DFT results

| compound | system | theory | remark | result |
|---|---|---|---|---|
| bare Ru(0001) | reaction RuCpEt(CO)2 → Ru(C5H5)Et(CO)* + CO* (RuCpEt(CO)2 = dicarbonyl(cyclopentadienyl)(ethyl)ruthenium), 1.01 nm² cell | optB88-vdW//r2SCAN+rVV10 | not checked against measurements | energy of the adsorbed products relative to the separated reactants, with surface annealing -3.24 eV |
| H transfer from adsorbed acac to the Mo(111) surface to form adsorbed CH3C(O)CHC(CH2)O | acac: acetylacetonate | RPBE//rev-vdW-DF2 | not checked against measurements | reaction energy with each species adsorbed separately -0.26 eV |
| Ir(111) with a terrace Cl coverage of 3.9 nm⁻² | etch step *IrCl2 + *Cl → IrCl3(g) (the Ir is an adatom, and takes Cl from the terrace), 1.02 nm² surface cell | r2SCAN+rVV10 | not checked against measurements | reaction energy excluding product desorption -0.10 eV |
| pristine W(110) | reaction MoF6 → MoF5* + F* at a full inhibitor layer of butanethiol (bound by BuSH → C4H9* + S* + ½ H2; 2.7 per nm²), less one molecule per cell,, 1.48 nm² supercell | optB88-vdW//r2SCAN+rVV10 | not checked against measurements | ΔE_r for forming the adsorbed products from the non-interacting reactants -3.82 eV |
| amorphous SiO2 with 4.1 OH per nm² | reaction O-[C4H12NSi]* + MoOF4 → O-MoOF3* + [C4H12NSi]F at a full inhibitor layer of bis(dimethylamino)dimethylsilane (bound by SiMe2(NMe2)2 + H* → SiC4H12N* + C2H7N; 2.1 per nm²), less one molecule per cell,, 1.45 nm² cell | r2SCAN+rVV10 | not checked against measurements; one patch of a glass that a learned potential made; the reference layer relaxed to a lower form; the slab has a lower form | ΔE_r for forming the adsorbed products from the non-interacting reactants -0.95 eV; reaction energy from the separated reactants to the separated products -0.03 eV |
| the reaction TiCpCl3* → TiCpCl2* + Cl* on Si-terminated C54-TiSi2(111) | - | rev-vdW-DF2 | this method puts whole depositions too far uphill | reaction energy with each species adsorbed separately -0.30 eV |
| amorphous Si3N4, surface groups: 4.3 NH2/nm² + 4.3 NH/nm² | reaction [C8H17O3P]H* + RuO4 → [C8H17O3P]ORuO2(OH)* at a full inhibitor layer of octylphosphonic acid (bound by OctPO3H2 + NH2* → PC8H18O3* + NH3; 4.3 per nm²), less one molecule per cell,, 1.16 nm² supercell | rev-vdW-DF2//r2SCAN+rVV10 | not checked against measurements; its edge-sharing tetrahedra may be unusually reactive; one patch of a glass that a learned potential made; the reference layer relaxed to a lower form; the slab has a lower form | ΔE_r for forming the adsorbed products from the non-interacting reactants -0.91 eV |
| Si4O5N2 in the amorphous state | reaction Si-O + NH3 → Si-NH2 + H-O of one molecule with one Si-O bond, at one Si–O–Si linkage of 91°, 1.65 Å breaking bond selected for a low-energy saddle point, target Si bonded to 2 O and 2 N, leaving O to 2 Si | rev-vdW-DF2 on r2SCAN+rVV10 geometries | the same calculation in r2SCAN+rVV10 missed its lab check on reaction energies; a learned potential made the glass | product-state energy with the free molecule plus empty glass as the zero of energy (negative = more stable) -0.22 eV |
| surface reaction SiHF_ads → SiF_ads + H_ads on single-crystal Rh(211) | - | r2SCAN+rVV10//rev-vdW-DF2 | not checked against measurements; the slab's lower magnetic state isn't used | reaction energy with each species adsorbed separately -1.21 eV |
| (2×1) Si(100) with H on every dimer atom, one each | etch step (*Si)2(*SiH)SiH + H(g) → (*Si)(*SiH)SiH2 + *Si• (H• breaking the Si-Si back bond), 1.18 nm² surface cell | rev-vdW-DF2//r2SCAN+rVV10 | not checked against measurements | energy of the product relative to the separated reactants -1.07 eV |